First-principles data

Bi3SbSeTe5 (No. 8), sheet, 2 layers
functional: HSE06
remark: doubtful
IP: 5.06 eV

TaAsBr, neutral As vacancy defect in a sheet, 36-atom cell
functional: PBE
remark: doubtful
work function Φ: 3.79 eV

Sn3PbC2Ge2 (No. 160)
functional: PBEsol
near-Fermi-level density of states (DOS, window half-width ≈ 0.4 eV): 0.343 states/eV per atom

VNbSe4 (No. 14)
functional: PBEsol
shortest nearest-neighbor distance: 2.473 Å

rock-salt YBi (No. 225), neutral Y vacancy defect, 32-atom cell
functional: PBEsol
mean radial displacement of the defect's first coordination shell (positive outward): -0.072 Å
maximum change in position of a host atom: 0.072 Å

In4AlSb5 (No. 82)
functional: LDA
remark: doubtful: it includes the strain energy of another functional's geometry
formation energy from the elements: -0.07 eV atom⁻¹

cubic ZrN, (001) face, 13.7 Å film
functional: r2SCAN
work function Φ: 2.13 eV
experimental value: ZrN (Fm-3m): work function 3.9 eV

Hf3ZrS8 (P-3m1), neutral S vacancy (site 2 of 4), 36-atom cell, from the pure elements
functional: PET-OMat-S (machine-learned potential)
remark: doubtful: it includes the strain energy of another functional's geometry
energy of formation: 2.75 eV